Formula & Symmetry & System & Method & ⁶⁹Ga quadrupolar coupling constant CQ [MHz] & net spin within the atom's Voronoi cell [electrons] \\
\hline
wurtzite GaN & P63mc & F on N's site next to Fe on Ga's site, charge +2, spin 5/2, about Cs symmetry, nucleus: Ga with 4 N at 1.94 to 1.95 Å, 3.23 Å from the atom with the most spin & r2SCAN on HSE06 geometries & -6.31 & 0.015 \\